[transition-state theory with Eckart tunneling on PBE0-D3(BJ)//ωB97X-D3(BJ)] the gas-phase reaction MoOF4 + SiH(OSiH3)3 → Mo(Si(OSiH3)3)(OH)F4, second reactant: a molecular model of a hydride; surface modeled: silica (remark: not checked against measurements): log10 k at 100 °C (high-pressure limit, k in cm³ molecule⁻¹ s⁻¹) = -43.6, log10 k at 200 °C (high-pressure limit, k in cm³ molecule⁻¹ s⁻¹) = -37.7, log10 k at 300 °C (high-pressure limit, k in cm³ molecule⁻¹ s⁻¹) = -33.7, log10 k at 400 °C (high-pressure limit, k in cm³ molecule⁻¹ s⁻¹) = -30.9
[transition-state theory with Eckart tunneling on PBE0-D3(BJ)//ωB97X-D3(BJ)] the gas-phase insertion SiHCl3 + SiH2 → SiH3SiCl3 (remark: the same calculation in ωB97M-V missed its lab check on rates; part of the path wasn't followed, so the barrier may be higher; overstated, as the saddle lies below the reactants; may be far slower at low pressure): log10 k at 100 °C (high-pressure limit, k in cm³ molecule⁻¹ s⁻¹) = -9.5, log10 k at 200 °C (high-pressure limit, k in cm³ molecule⁻¹ s⁻¹) = -10.0, log10 k at 300 °C (high-pressure limit, k in cm³ molecule⁻¹ s⁻¹) = -10.5, log10 k at 400 °C (high-pressure limit, k in cm³ molecule⁻¹ s⁻¹) = -10.8